Calculated properties

Formula & Space group & System & Functional & Remark & Result \\
\hline
RuNi & R-3m & (10-10) surface, 4.5 Å film & GGA-PBE & - & DOS within ~0.2 eV of EF 2.049 states/eV per atom \\
YH3O3 & P63 & - & r²SCAN & - & calculated widest band gap in the vicinity of the Fermi level 4.732 eV; calculated energy gap between occupied and unoccupied states 4.732 eV \\
Ru-Pt compound RuPt & R-3m & Pd substituting for Ru, under +1% of biaxial strain in the (0001) plane ({111} on the underlying cubic axes), 1 in 16 & r²SCAN & - & DOS within ~0.4 eV of EF 1.228 states/eV per atom \\
2H-WSSe & P63mc & sheet, 4 layers & PBE+D3(BJ) & doubtful & ionization energy 3.34 eV \\
(11-20) layered alpha-lithium aluminate surface & - & 9.8 Å film & rSCAN & - & ionization energy 6.11 eV \\
YAl2Ge2 (yttrium aluminum germanide) & P-3m1 & Si substituting for Ge, 1 in 12 & GGA-PBE & - & substitution energy E_sub 0.06 eV \\
YInAl2N4 (yttrium indium aluminum nitride) & R3m & (11-20) surface, 6.3 Å film & GGA-PBE & - & electron affinity (EA) 3.53 eV \\
Ni-Fe compound NiFe & Pmma & (001) surface, 8.6 Å film & GGA-PBEsol & - & γ_surf 2.41 J/m^2 \\
ordered In0.75Al0.25N & Pm & neutral missing N atom (site 1 of 4), 32-atom cell, from the pure elements & r²SCAN+rVV10 & doubtful: it includes the strain energy of another functional's geometry & formation energy E_f 3.05 eV \\
Ti-W compound TiW2 & P-3m1 & - & GGA-PBEsol & - & lattice parameter along the a axis 4.431 Å; length of lattice vector c 2.747 Å \\
Al2B4N3P3 & Cm & - & PET-OMat-S (machine-learned potential) & - & formation energy -0.49 eV per atom \\
ordered Ta0.5Nb0.5C & P-3m1 & Mo substituting for Nb, 1 in 8 & GGA-PBE & - & DOS within ~0.4 eV of EF 0.421 states/eV per atom \\
(010) ordered Hf0.5Zr0.5O2 surface & Pmmn & 3.6 Å film & LAK & - & electron affinity (EA) 2.24 eV \\
VFeB2 & Amm2 & - & GGA-PBE & - & lattice parameter along the a axis 2.941 Å; unit-cell edge length b 3.005 Å; length of lattice vector c 7.801 Å \\
In2Ga2AlP5 (indium gallium aluminum phosphide) & R3m & (11-20) surface, 7.9 Å film & GGA-PBEsol & - & ionization energy 5.39 eV \\
InAlN2 & Cm & neutral Al vacancy (site 2 of 3), 36-atom cell & GGA-PBEsol & doubtful & maximum local spin moment 0.455 Bohr magnetons \\